HSE06 predicts that the (100) face of CaAl$_2$Te$_4$ (space group P4/nbm, No. 125) (12.0 Å thick film) has a surface formation energy of 0.14 J/m².

mBEEF gives the (110) face of Hf$_3$Pd$_5$ (space group P4/mmm, No. 123) (9.6 Å thick film) (remark: doubtful: it includes the strain energy of another functional's geometry) a surface formation energy of 1.50 J/m².

rMS-RPBEl predicts that the (110) face of Rh$_3$PtAl$_4$ (space group P4/mmm, No. 123) (10.4 Å thick film) (remark: doubtful: it includes the strain energy of another functional's geometry) has a surface formation energy of 1.84 J/m².

HISS predicts that the (010) face of V$_2$Ni$_{13}$ (space group P-1, No. 2) (11.4 Å thick film) (remark: doubtful: it includes the strain energy of another functional's geometry) has a surface formation energy of 2.88 J/m².